DFT results

DD-r2SCAN gives P on Ga's site in zinc-blende GaAs (F-43m) (net spin 1 μB at charge +1 and 0 μB at charge 0, in a metastable form at charge 0) (remark: the same atoms are lower as another defect; such values missed their lab check) a structural relaxation energy of the q = +1 state from the atomic positions of the q = 0 state of 0.13 eV, a HR factor, q = +1, starting at the q = 0 geometry of 7.5, an effective phonon energy at charge +1, +1/0 configuration coordinate of 17 meV, a structural relaxation energy of the q = 0 state from the atomic positions of the q = +1 state of 0.13 eV, a HR factor, q = 0, starting at the q = +1 geometry of 7.3 and an effective phonon energy at charge 0, +1/0 configuration coordinate of 17 meV. r²SCAN gives carbon incorporated on the oxygen sublattice in beta-gallium oxide (O site with 3 Ga ligands, mean bond length 1.87 Å, net spin moment 1 μB when the charge is +5 and 0 μB when it is +4) (remark: it has rearranged away from the named sites; the same atoms are lower as another defect; an unsure charge correction; one charge would lose its carrier to a band; from an extrapolated curve; such values missed their lab check) a structural relaxation energy of the q = +5 state from the atomic positions of the q = +4 state of 1.08 eV. DD-r2SCAN predicts that selenium incorporated on the oxygen sublattice in monoclinic hafnium oxide (P2_1/c) (4-coordinate O site, mean O–Hf bond length 2.20 Å, spin-only moments 0 μB (charge +4) and 1 μB (charge +3), charge +3 in a higher-lying local minimum) (remark: it has rearranged away from the named sites; one charge is never the lowest (negative U); an unsure charge correction; such values missed their lab check) has a structural relaxation energy of the q = +4 state from the atomic positions of the q = +3 state of 2.24 eV, a HR factor, q = +4, starting at the q = +3 geometry of 53, an effective phonon energy at charge +4, +4/+3 configuration coordinate of 39 meV, a structural relaxation energy of the q = +3 state from the atomic positions of the q = +4 state of 2.08 eV, a HR factor, q = +3, starting at the q = +4 geometry of 70 and an effective phonon energy at charge +3, +4/+3 configuration coordinate of 27 meV. HSE06 predicts that phosphorus incorporated on the oxygen sublattice in alpha-quartz silica (P3_221) (net magnetization 1 μB (q = 0), 0 μB (q = -1)) (remark: such values missed their lab check) has a structural relaxation energy of the q = 0 state from the atomic positions of the q = -1 state of 1.01 eV, a HR factor, q = 0, starting at the q = -1 geometry of 19, an effective phonon energy at charge 0, 0/-1 configuration coordinate of 41 meV, a structural relaxation energy of the q = -1 state from the atomic positions of the q = 0 state of 1.00 eV, a HR factor, q = -1, starting at the q = 0 geometry of 19 and an effective phonon energy at charge -1, 0/-1 configuration coordinate of 42 meV. DD-r2SCAN gives Pd on Ga's site in wurtzite GaN (P63mc) (net spin 2 μB at charge -1 and 1 μB at charge -2) (remark: such values missed their lab check) a structural relaxation energy of the q = -1 state from the atomic positions of the q = -2 state of 0.56 eV, a HR factor, q = -1, starting at the q = -2 geometry of 12, an effective phonon energy at charge -1, -1/-2 configuration coordinate of 38 meV, a structural relaxation energy of the q = -2 state from the atomic positions of the q = -1 state of 0.54 eV, a HR factor, q = -2, starting at the q = -1 geometry of 13 and an effective phonon energy at charge -2, -1/-2 configuration coordinate of 36 meV. r²SCAN predicts that N on Al's site in wurtzite AlN (P63mc) (net spin 1 μB at charge +3 and 0 μB at charge +2, in a metastable form at charge +2) (remark: one charge would lose its carrier to a band; such values missed their lab check) has a structural relaxation energy of the q = +2 state from the atomic positions of the q = +3 state of 1.11 eV. HISS predicts that phosphorus incorporated on the aluminum sublattice in alpha-alumina (net magnetization 1 μB (q = -3), 0 μB (q = -4)) (remark: one charge is never the lowest (negative U); an unsure charge correction; such values missed their lab check) has a structural relaxation energy of the q = -3 state from the atomic positions of the q = -4 state of 1.89 eV, a HR factor, q = -3, starting at the q = -4 geometry of 44, an effective phonon energy at charge -3, -3/-4 configuration coordinate of 37 meV, a structural relaxation energy of the q = -4 state from the atomic positions of the q = -3 state of 2.14 eV, a HR factor, q = -4, starting at the q = -3 geometry of 45 and an effective phonon energy at charge -4, -3/-4 configuration coordinate of 42 meV. HSE06 predicts that a zinc-on-indium antisite defect in IGZO (InGaZnO4) (P2/m) (cation-ordered structure, In site coordinated by 6 O, average distance 2.19 Å, total magnetic moment 1 μB for q = 0 and 0 μB for q = -1, metastable configuration for q = -1) (remark: from an extrapolated curve; such values missed their lab check) has a structural relaxation energy of the q = 0 state from the atomic positions of the q = -1 state of 0.56 eV and a HR factor, q = 0, starting at the q = -1 geometry of 12. DD-r2SCAN predicts that Cr on Si's site in diamond cubic Si (Fd-3m) (net spin 2 μB at charge 0 and 3 μB at charge -1) (remark: may be a broken-symmetry spin state; such values missed their lab check) has a structural relaxation energy of the q = 0 state from the atomic positions of the q = -1 state of 0.15 eV, a HR factor, q = 0, starting at the q = -1 geometry of 9.4, an effective phonon energy at charge 0, 0/-1 configuration coordinate of 16 meV, a structural relaxation energy of the q = -1 state from the atomic positions of the q = 0 state of 0.14 eV, a HR factor, q = -1, starting at the q = 0 geometry of 8.9 and an effective phonon energy at charge -1, 0/-1 configuration coordinate of 15 meV. HSE06 gives sulfur incorporated on the oxygen sublattice in monoclinic zirconia (P2_1/c) (O site with 3 Zr ligands, mean bond length 2.09 Å, net spin moment 0 μB when the charge is +4 and 1 μB when it is +3) (remark: it has rearranged away from the named sites; one charge is never the lowest (negative U); such values missed their lab check) a structural relaxation energy of the q = +4 state from the atomic positions of the q = +3 state of 2.75 eV and a structural relaxation energy of the q = +3 state from the atomic positions of the q = +4 state of 1.66 eV. r²SCAN predicts that a vacancy of C in C (Fd-3m) (net spin 0 μB at charge 0 and 1 μB at charge -1, in a metastable form at charge -1) (remark: the spin is unsure; may be a broken-symmetry spin state; such values missed their lab check) has a structural relaxation energy of the q = 0 state from the atomic positions of the q = -1 state of 0.11 eV, a HR factor, q = 0, starting at the q = -1 geometry of 1.3, an effective phonon energy at charge 0, 0/-1 configuration coordinate of 83 meV, a structural relaxation energy of the q = -1 state from the atomic positions of the q = 0 state of 0.10 eV, a HR factor, q = -1, starting at the q = 0 geometry of 1.2 and an effective phonon energy at charge -1, 0/-1 configuration coordinate of 79 meV. HISS predicts that the hydrogen interstitial complexed with phosphorus incorporated on the silicon sublattice in 4H-silicon carbide (hexagonal Si site, spin moment 1 μB in charge state +1 and 0 μB in charge state 0, metastable in charge state +1) (remark: one charge is never the lowest (negative U); such values missed their lab check) has a structural relaxation energy of the q = +1 state from the atomic positions of the q = 0 state of 0.90 eV, a HR factor, q = +1, starting at the q = 0 geometry of 14, an effective phonon energy at charge +1, +1/0 configuration coordinate of 62 meV, a structural relaxation energy of the q = 0 state from the atomic positions of the q = +1 state of 0.93 eV, a HR factor, q = 0, starting at the q = +1 geometry of 12 and an effective phonon energy at charge 0, +1/0 configuration coordinate of 76 meV. DD-r2SCAN predicts that yttrium incorporated on the silicon sublattice in zinc-blende SiGe (atomically ordered alloy, net magnetization 0 μB/cell (q = +1), 1 μB/cell (q = 0)) (remark: a lower electronic state was found; such values missed their lab check) has a structural relaxation energy of the q = +1 state from the atomic positions of the q = 0 state of 0.32 eV and a structural relaxation energy of the q = 0 state from the atomic positions of the q = +1 state of 0.15 eV. DD-r2SCAN predicts that N on Si's site in beta-Si3N4 (P63/m) (net spin 1 μB at charge +2 and 0 μB at charge +1) (remark: a lower electronic state was found; from an extrapolated curve; such values missed their lab check) has a structural relaxation energy of the q = +2 state from the atomic positions of the q = +1 state of 2.35 eV. DD-r2SCAN predicts that a vacant phosphorus site in indium phosphide (InP) (net magnetization 0 μB (q = +3), 1 μB (q = +2)) (remark: one charge is never the lowest (negative U); such values missed their lab check) has a structural relaxation energy of the q = +3 state from the atomic positions of the q = +2 state of 0.52 eV, a HR factor, q = +3, starting at the q = +2 geometry of 54, an effective phonon energy at charge +3, +3/+2 configuration coordinate of 9 meV, a structural relaxation energy of the q = +2 state from the atomic positions of the q = +3 state of 0.47 eV, a HR factor, q = +2, starting at the q = +3 geometry of 49 and an effective phonon energy at charge +2, +3/+2 configuration coordinate of 9 meV. HISS predicts that sulfur incorporated on the oxygen sublattice in magnesium oxide (MgO) (net magnetization 0 μB (q = +2), 1 μB (q = +1)) (remark: a lower electronic state was found; such values missed their lab check) has a structural relaxation energy of the q = +2 state from the atomic positions of the q = +1 state of 2.21 eV and a structural relaxation energy of the q = +1 state from the atomic positions of the q = +2 state of 3.80 eV.